DFT results

When tin on the arsenic site (Sn_As) in anorpiment (As2S3) (2i position, fractional coordinates 0.06, 0.14, 0.33) is calculated with DFT-HSE06, the transition level above valence band (+1/0) is 0.26 eV, the transition level below conduction band (+1/0) is 2.37 eV, the transition level above valence band (0/-1) is 0.85 eV and the transition level below conduction band (0/-1) is 1.78 eV. When Tl2PbS2 [P-3m1, #164] is calculated with r2SCAN+rVV10, the formation energy is -0.51 eV per atom. When the (30-1) surface of MgZnSe2 [Cm] (ending in MgZnSe2 over MgZnSe2, from the bulk band edges) is calculated with DFT-HSE06, the electron affinity is 3.61 eV. When a vacant sodium site (Va_Na) in KNaLaNbO5 [P4/nmm, #129] is calculated with r2SCAN with HSE06 band edges, the zero phonon line (electron capture at charge 0) is 3.77 eV, the relaxation energy (electron capture at charge 0) is 1.67 eV, the mean phonon energy (electron capture at charge 0) is 50 meV, the lower bound on the Huang Rhys factor (electron capture at charge 0) is 33.6, the classical barrier to nonradiative capture (electron capture at charge 0) is 0.66 eV and the emission peak if radiative (electron capture at charge 0) is 2.10 eV.